{"compound": "Tl3U2VSe6", "space_group": "C2/m", "method": "r2SCAN+rVV10", "mean Bader charge (Tl) [e]": 0.55, "mean Bader charge (U) [e]": 1.87, "mean Bader charge (V) [e]": 1.26, "mean Bader charge (Se) [e]": -1.11}
{"compound": "andalusite-type Al2GeO5", "method": "r2SCAN+SOC", "r2SCAN gap with the coupling [eV]": 4.52}
{"compound": "WNi2Rh3", "space_group": "Cmmm", "method": "r2SCAN", "energy of formation [eV/atom]": -0.1}
{"compound": "Mg4ScNb3N8", "space_group": "R-3m", "method": "r2SCAN", "permittivity at 633 nm (ε1)": 5.1, "permittivity at 633 nm (ε2)": 0.39}
{"compound": "Na5Li3Ti2S8", "space_group": "C2/c", "method": "r2SCAN", "electron density of states mass [m_e]": 2.5, "effective density of conduction states at 300 K [per cm³]": 9.8e+19, "distance to the next conduction band [eV]": 0.04, "hole mass [m_e]": 3.1, "hole density of states mass [m_e]": 3.3, "effective density of valence states at 300 K [per cm³]": 1.5e+20}
{"compound": "NbAlB4", "space_group": "Immm", "method": "r2SCAN", "absorption of a small sphere in water (400 to 700 nm) [μm²/μm³]": 15, "absorption of a small sphere in water (700 to 1350 nm) [μm²/μm³]": 6.2}
{"compound": "MgZrF6", "space_group": "Fm-3m", "method": "r2SCAN", "mean Bader basin volume (Mg) [Å³]": 4.5, "mean Bader basin volume (Zr) [Å³]": 9.8, "mean Bader basin volume (F) [Å³]": 16.7}
{"compound": "Zr3IrPdAuZn3", "space_group": "P-6", "method": "r2SCAN", "mean Bader basin volume (Zr) [Å³]": 14.1, "mean Bader basin volume (Ir) [Å³]": 24.4, "mean Bader basin volume (Pd) [Å³]": 22.6, "mean Bader basin volume (Au) [Å³]": 23.2, "mean Bader basin volume (Zn) [Å³]": 15.0}
{"compound": "Hf6RuBi2", "space_group": "P-62m", "method": "r2SCAN", "plasma frequency [eV]": 3.26, "rms Fermi velocity [×10⁵ m/s]": 3.89, "resistivity times mean free path [×10⁻¹⁶ Ω m²]": 18.7, "lowest plasma frequency [eV]": 1.79, "highest plasma frequency [eV]": 5.06, "resistivity times mean free path along best axis [×10⁻¹⁶ Ω m²]": 7.94}
{"compound": "CsLiMg2Cl6", "space_group": "C2/c", "method": "r2SCAN+rVV10", "energy above hull [meV/atom]": 126, "cohesive energy [eV/atom]": 3.53, "density [g/cm³]": 2.18}
{"compound": "AgAu2Zn5", "space_group": "I4/mmm", "method": "r2SCAN", "absorption of a small sphere in water (400 to 700 nm) [μm²/μm³]": 13, "absorption of a small sphere in water (700 to 1350 nm) [μm²/μm³]": 2.2}
{"compound": "Pd2Cu3", "space_group": "C2/m", "method": "r2SCAN", "interband ε2 (3 eV)": 11, "interband ε2 (5 eV)": 5.5}
{"compound": "barium magnesium orthosilicate (BaMgSiO4)", "space_group": "P63", "method": "r2SCAN+SOC", "valence spin splitting [meV]": 5, "conduction spin splitting [meV]": 0.00}
{"compound": "Y2AgAu4Al3", "space_group": "P-4m2", "method": "r2SCAN", "colour CIELAB (L*)": 82, "colour CIELAB (a*)": 4, "colour CIELAB (b*)": 25, "colour CIELAB (C*)": 25}
{"compound": "MnFe14Ir", "space_group": "Cmmm", "method": "r2SCAN", "site moments (Mn) [μB]": 3.46, "site moments (Ir) [μB]": 0.71}
{"compound": "Ti7Al6", "space_group": "R-3m", "method": "r2SCAN", "states at the Fermi level per eV per atom of its element (Ti 3d)": 0.90, "states at the Fermi level per eV per atom of its element (Al 3p)": 0.13}
{"compound": "Rb2ReOCl5", "space_group": "I4mm", "method": "r2SCAN+rVV10", "hole mass (in the ab plane) [m_e]": 1.6}
{"compound": "Cm2SCl4", "space_group": "C2/c", "method": "HSE06", "computed band gap [eV]": 4.7}
{"compound": "TiTcRhGe", "space_group": "F-43m", "method": "r2SCAN", "energy above hull [meV/atom]": 0.0, "cohesive energy [eV/atom]": 5.79, "density [g/cm³]": 9.51}
{"compound": "Ba3Ag4Sn8", "space_group": "C2/m", "method": "r2SCAN", "states at the Fermi level per eV per atom of its element (Ba 5d)": 0.24, "states at the Fermi level per eV per atom of its element (Ag 4d)": 0.049, "states at the Fermi level per eV per atom of its element (Sn 5s)": 0.049, "states at the Fermi level per eV per atom of its element (Sn 5p)": 0.32}
{"compound": "LiSc2SnO", "space_group": "P4/mmm", "method": "r2SCAN", "quadrupole coupling size (Sc) [MHz]": 20.0, "highest NQR line (Sc) [MHz]": 3.97, "field gradient Vzz (Sn) [×10²¹ V/m²]": -1.25, "field gradient's asymmetry (Sn)": 0.00, "field gradient Vzz (O) [×10²¹ V/m²]": 0.63, "field gradient's asymmetry (O)": 0.00}
{"compound": "Cu2Si", "space_group": "Cm", "method": "r2SCAN", "absorption of a small sphere in water (400 to 700 nm) [μm²/μm³]": 13, "absorption of a small sphere in water (700 to 1350 nm) [μm²/μm³]": 3.7}
{"compound": "Sr2Pt4As2P", "space_group": "I-4m2", "method": "r2SCAN", "interband ε2 (0.5 eV)": 27, "interband ε2 (0.75 eV)": 23, "interband ε2 (1 eV)": 29, "interband ε2 (1.25 eV)": 21, "interband ε2 (1.5 eV)": 18, "interband ε2 (2 eV)": 16}
{"compound": "C13H20Br2N4Ni", "space_group": "P-1", "method": "HSE06", "computed least direct gap [eV]": 3.56}